{"compound": "the aqueous cleavage of the Ga-P bond of Ga(OH)2(H2O)-PH2 (a cluster model of GaP) by HCl", "system": "3 further explicit waters, etchant at 1 mol/L, its parts already together, a path on which the metal first binds the new group", "method": "LC-ωPBE-D3(BJ)/SMD//B3LYP-D4", "remark": "this method missed its lab check; the metal has fewer neighbors than in many solids, so may react far more easily than its film; the metal may hold too few waters; ωB97M-V's barriers on metals are below measured ones", "ΔG‡ at 25 °C (maximum rise in G from the reactants or any prior minimum) [kJ/mol]": 61.2, "decadic logarithm of the Eyring–Polanyi rate per bond in s⁻¹ at 25 °C with the pre-formed etchant complex at 1 mol dm⁻³": 2.1}
{"compound": "densified a-SiO2", "system": "one Ne atom, most favorable site in one cell, center to nearest glass atom 2.63 Å before insertion, shortest contact after insertion 2.71 Å for Ne–O, no thermal motion", "method": "r2SCAN+rVV10", "remark": "the glass is a bond-switching model", "rigid-host harmonic ω_max of the guest [1/cm]": 170, "2nd highest harmonic frequency of the guest (host atoms fixed) [1/cm]": 120, "harmonic vibrational frequency of the guest's 3rd highest mode with the glass atoms frozen [1/cm]": 90}
{"compound": "HfO2", "space_group": "#29", "system": "Y_Hf center, net spin moment: 1 μB for charge 0, 0 μB for charge -1", "method": "HISS", "remark": "the same atoms are lower as another defect; the host itself traps this carrier about as well; this method missed its lab check", "(0/-) charge transition level above the VBM [eV]": 1.04, "(0/-) charge transition level below the CBM [eV]": 5.93}
{"compound": "SiClN(CH3)2 adspecies on the Si termination of tetragonal MoSi2(112)", "method": "RPBE//rev-vdW-DF2", "remark": "the same calculation in rev-vdW-DF2 missed its lab check", "formation energy relative to CH4(g), NH3(g), SiH4(g), HCl(g) and H2(g) [eV]": 1.14}
{"compound": "gas-phase dissociative electron attachment e⁻ + In(allyl)3 → In(allyl)2 + allyl⁻", "method": "r2SCAN-D4//ωB97X-D3(BJ)", "remark": "not checked against measurements", "thermodynamic energy threshold E_thr at 0 K [eV]": 1.18}
{"compound": "SiO2/Si(111)", "system": "Si atom (bonded to 3 O at 1.60 to 1.64 Å and 1 Si at 2.38 Å; 1.3 Å from the defect's centre; 2.2 Å into the amorphous SiO2 from the interface) at an O vacancy (charge 0; 2.2 Å into the amorphous SiO2 from the interface) in a stack", "method": "HSE06 ΔSCF", "remark": "atoms' shifts narrowly missed their lab check; one small model of the interface; the frozen core made Si's shifts 12% too large in test molecules; includes this model's interface dipole", "silicon 2p core-electron binding energy relative to its average inside the Si with the defect absent [eV]": 2.67}
{"compound": "O interstitial in amorphous Ga-Zn-O (Ga:Zn = 1:2)", "system": "at a site where it rests at charge 0 as a peroxide ion, with O bonded to Zn at 1.97 Å, Ga at 2.21 Å, Zn at 2.24 Å, and O bonded to Zn at 1.93 Å, Zn at 2.00 Å", "method": "r2SCAN", "remark": "a learned potential made the glass; not checked against measurements, and a related check on crystals missed; one site in one model; includes a lasting rearrangement of the glass", "(0/2-) charge transition level above the VBM [eV]": 0.64}
{"compound": "Cu", "space_group": "Fm-3m", "system": "Mo-N pair (Mo on Cu's site and interstitial N), 108-site supercell, 4.10 Å apart, sharing 1 host neighbour, N beside 6 Cu", "method": "r2SCAN", "closest N-Cu contact [Å]": 1.89}